Computed values

An O atom (bonded to 2 In and 2 Zn; 3.45 Å from the defect) at an O vacancy (charge 0; the missing O was bonded to 1 In, 1 Ga and 1 Zn; nearest metals In at 1.6 Å, Ga at 1.7 Å, Zn at 1.8 Å, In at 3.7 Å and Zn at 4.0 Å) in low-density amorphous InGaZnO₄ (4.75 g/cm³) was studied in r2SCAN (remark: not checked against measurements; a learned potential made the glass; with the core hole its sign may differ), where its initial-state O 1s binding-energy shift (relative to its element's mean in the defect-free film) equals 0.25 eV and its initial-state O 1s binding-energy shift (relative to the same atom without the defect) equals -0.03 eV.